First-principles data

Al substituting for Ru at the coincidence interface of RuAl(110) with N-terminated TiN(111), one antisite atom per 1.64 nm², matched at 13:21 surface cells, rotated by 11.3°, TiN strained by 1.7% and -1.2% by RPBE (remark: not checked against measurements; an idealized interface, with no sites tried inside the TiN) → segregation energy from a substitutional site in bulk RuAl (negative if bound) (most stable site) -1.15 eV